Computed values

formula & space group & method & remark & result \\
\hline
Sc8Ru2Pd & Imm2 & r2SCAN meta-GGA & - & Pd quadrupolar coupling constant C$_{Q}$ (absolute value) 102 MHz; highest Pd NQR frequency 28.8 MHz \\
A-type Ce$_{2}$O$_{3}$ & - & r2SCAN+U & - & energy separation to the next valence band of the same spin 2.87 eV \\
LaPtZn$_{4}$ & Pmma & r2SCAN meta-GGA & - & plasma energy 3.93 eV; Fermi velocity v$_{F}$ (rms) 4.70 ×10⁵ m/s; interconnect figure of merit ρλ 16.6 ×10⁻¹⁶ Ω m²; minimum plasma frequency 3.28 eV; Drude plasma energy (maximum over directions) 4.97 eV; ρλ along the most favorable axis 11.2 ×10⁻¹⁶ Ω m² \\
Hf$_{4}$TiZn & P4/mmm & r2SCAN meta-GGA & - & Hf 5d electron count per atom (filled states) 3.2; centroid of the occupied Hf 5d PDOS (E$_{F}$ = 0) -1.57 eV; Ti 3d electron count per atom (filled states) 2.8; centroid of the occupied Ti 3d PDOS (E$_{F}$ = 0) -1.09 eV; Zn 3d electron count per atom (filled states) 9.9; centroid of the occupied Zn 3d PDOS (E$_{F}$ = 0) -7.37 eV \\
PrPmV$_{2}$O$_{8}$ & I$\bar{4}$m2 & r2SCAN meta-GGA & 4f levels left out & energy above the convex hull 2 meV per atom; mass per unit volume 4.90 g/cm³ \\
ErLa2Rb3Se6 & C2/m, #12 & r2SCAN+rVV10 & - & shortest Er–Se bond length 2.88 Å; shortest La–Se bond length 3.02 Å; shortest Rb–Se bond length 3.40 Å \\
Ag$_{4}$ZnIn$_{7}$ & P$\bar{3}$m1 & r2SCAN meta-GGA & - & lightness (L*) 93; a* 0.00; b* value 0.00; chroma C* 0.00 \\
ZnGeF4 & P-1 & r2SCAN+rVV10 & - & atomic volume 13.1 Å³ per atom \\
SnCl4·3H2O & P21/c & HSE06 hybrid DFT & - & calculated energy gap 4.87 eV \\
Tl2TeSe2 & C2/c & r2SCAN+rVV10 & - & normalized first moment of the occupied Te 5p projected density of states about the VBM -2.11 eV; Se 4p electron count per atom (filled states) 4.2; normalized first moment of the occupied Se 4p projected density of states about the VBM -2.81 eV \\
NaPd$_{3}$Si$_{2}$ & Imm2 & r2SCAN meta-GGA & - & C$_{11}$ 281 GPa; C$_{12}$ 82.6 GPa; C$_{13}$ 97.1 GPa; C$_{22}$ 149 GPa; C$_{23}$ 69.2 GPa; C$_{33}$ 163 GPa \\
FeRhAs$_{6}$ & C2/m & r2SCAN meta-GGA & metallic, and in good metals electrons carry most of the heat & B/G 1.42; P-wave velocity V$_{P}$ 5.73 km/s; transverse wave speed c$_{T}$ 3.45 km/s; average elastic wave velocity v$_{m}$ 3.82 km/s; Debye temperature 430 K; minimal lattice thermal conductivity (k$_{min}$) 1.0 W m-1 K-1 \\
Sr2In3Ge & Cm & r2SCAN meta-GGA & - & atomic volume 28.6 Å³ per atom \\
ordered BaGa$_{3.5}$Al$_{0.5}$ & P$\bar{4}$m2 & r2SCAN meta-GGA & - & formation energy per atom -0.49 eV/atom \\
Ni$_{2}$ZrSnO$_{6}$ & R3 & r2SCAN+U & - & C$_{11}$ 309 GPa; C$_{12}$ 148 GPa; C$_{13}$ 135 GPa; C$_{33}$ 267 GPa; C$_{44}$ 96.2 GPa; C$_{14}$ -5.8 GPa \\
Ca3Ge3Si & C2/m & r2SCAN meta-GGA & - & unscreened Drude plasma energy 2.33 eV; lowest principal unscreened plasma frequency 1.64 eV; energy of the lowest-lying plasmon 13.97 eV; solar absorptance α$_{s}$ (opaque) 52 %; VLT (10 nm film) 31 %; width of the photon-energy range with hyperbolic dispersion 0.00 eV \\